DFT results

1. (001) face of silicon (2×1 structure, rest of the surface covered with H), band of the symmetric Si-H stretch of SiH2 bonded to Ge and Si (one mode per cell) at the reacting site after the step Si2H6(g) → Si2H5* + H* (at the two atoms of one dimer (bare Si and bare Ge)), cell area 2.4 nm²: r2SCAN+rVV10 (remark: not checked against measurements; the product may have lower forms) per-cell infrared absorption intensity for light polarized normal to the surface 3.6 km/mol
2. α-cristobalite SiO₂(101) surface with 4.9 single silanol groups per nm², band of the O-H stretch of weakly hydrogen-bonded OH bonded to Si (the lower in wavenumber of 2 such; one mode per cell) at the reacting site before the step O-SiMe3* + AlMe2(OiPr) → O-AlMe(OiPr)* + SiMe4 (earlier: SiMe3(NMe2) binds at O-H and loses NMe2 as HNMe2), cell area 1.6 nm²: r2SCAN+rVV10 (remark: not checked against measurements) per-cell infrared absorption intensity for light polarized normal to the surface 17 km/mol
3. InGaZnO₄ (amorphous, surface OH: 6.9 nm⁻²), band of the O-H stretch of hydrogen-bonded OH bonded to two Zn (one mode per cell) at the reacting site after the step O-H* + Si(OEt)4 → O-Si(OEt)3* + EtOH, cell area 1.2 nm²: r2SCAN+rVV10 (remark: not checked against measurements; one small patch, and a learned potential made the glass; the product may have lower forms) per-cell infrared absorption intensity for light polarized normal to the surface 100 km/mol
4. β-Si₃N₄(0001) (NH₂: 6.0 nm⁻², NH: 6.0 nm⁻²), band of the bend of NH bonded to two Si (the highest in wavenumber of 3 such; one mode per cell) at the reacting site after the step N-H* + HfI4 → N-HfI3* + HI, cell area 1.5 nm²: DFT-PBEsol (remark: not checked against measurements; the product may have lower forms; rough, from few k-points) IR intensity per cell summed over both in-plane directions 370 km/mol
5. bare buckled-dimer Ge(100)-p(2×2) surface, band of the rock of CH3 bonded to N (mixed with the antisymmetric deformation of CH3 bonded to N; the highest in wavenumber of 3 such; 4 modes per cell) at the reacting site after the step Hf(NMe2)4 → Hf(NMe2)3* + NMe2*, cell area 1.3 nm²: r2SCAN+rVV10 (remark: not checked against measurements; the product may have lower forms) per-cell infrared absorption intensity for light polarized normal to the surface 16 km/mol
6. hydroxylated α-Al₂O₃(0001) surface with 15.3 bridging OH groups per nm², band of the bend of OH bonded to two Al and Ru (the higher in wavenumber of 2 such; one mode per cell) at the reacting site after the step Ru(dmbd)(CO)3 → Ru(dmbd)(CO)2* + CO (dmbd = 2,3-dimethylbutadiene), cell area 1.4 nm²: r2SCAN+rVV10 (remark: not checked against measurements; the product may have lower forms) per-cell infrared absorption intensity for light polarized normal to the surface 45 km/mol
7. hydroxylated monoclinic HfO₂(1̄11) slab carrying 2.3 bridging and 2.3 terminal OH groups per square nanometer, band of the Mo-O stretch of O bonded to Mo (the lower in wavenumber of 2 such; one mode per cell) at the reacting site after the step O-H* + MoOCl4 → O-MoOCl3* + HCl, cell area 1.3 nm²: r2SCAN+rVV10 (remark: not checked against measurements; other bonds also changed, which the equation doesn't show; the product may have lower forms) per-cell infrared absorption intensity for light polarized normal to the surface 19 km/mol
8. pristine Ir(111), band of the C-C stretch of CH bonded to two C and Ir (mixed with the bend of CH bonded to two C and Ir; skeletal bend at Ir bonded to two C and 9 Ir; the lower in wavenumber of 2 such; one mode per cell) at the reacting site before the step C5H5* + H* → CpH (earlier: CpH dissociates at a bond to H), cell area 1.0 nm²: DFT-PBEsol (remark: not checked against measurements) per-cell infrared absorption intensity for light polarized normal to the surface 0.6 km/mol
9. pristine Mo(110), band of the C-C stretch of CH bonded to two C, Mo and Pt (mixed with the bend of CH bonded to two C and three Mo; skeletal bend at CH bonded to two C and three Mo; the lower in wavenumber of 2 such; one mode per cell) at the reacting site after the step Pt(MeCp)Me3 → Pt(MeCp)Me2* + Me*, cell area 1.1 nm²: DFT-PBEsol (remark: not checked against measurements; other bonds also changed, which the equation doesn't show; the product may have lower forms) per-cell infrared absorption intensity for light polarized normal to the surface 0.3 km/mol
10. pristine Ru(0001), band of the symmetric stretch of H bonded to Ru and Si (mixed with the antisymmetric stretch of H bonded to Ru and Si; 2 modes per cell) at the reacting site before the step SiH2Cl* → SiH2* + Cl* (earlier: SiH2Cl2 dissociates at its bond to Cl), cell area 1.0 nm²: r2SCAN+rVV10 (remark: not checked against measurements; two H had left the Si atom beforehand, which the equation doesn't show) per-cell infrared absorption intensity for light polarized normal to the surface 15 km/mol
11. (101̄0) surface of AlN with one OH group bonded to each outermost aluminum and one hydrogen atom to each outermost nitrogen, band of the N-H stretch of hydrogen-bonded NH bonded to three Al (one mode per cell) at the reacting site after the step O-H* + HfCl4 → O-HfCl3* + HCl, cell area 0.9 nm²: DFT-PBEsol (remark: not checked against measurements; the product may have lower forms; rough, from few k-points) IR intensity per cell summed over both in-plane directions 180 km/mol